Simulation summary

WS$_{2}$(0001) [P6$_{3}$/mmc] on top of SrGa$_{4}$O$_{7}$(100) [C2/c] was studied in r2SCAN+rVV10, where its work per unit area to separate the interface into two free surfaces equals 0.54 J/m^2, its closest atomic contact across the interface equals 2.60 angstrom and its interfacial dipole equals -1.55 eV.
Within r2SCAN+rVV10, the interface between Ag(001) and Pb-terminated tetragonal perovskite-structured PbTiO$_{3}$(100) (remark: this method failed a lab check: a work of adhesion's change between two substrates) is found to have a reversible work per unit area to separate the interface into two free surfaces of 0.70 J/m^2, an adhesion energy W$_{ad}$ (capped at twice the metal's surface energy) of 0.70 J/m^2 and a contact angle of 117 °.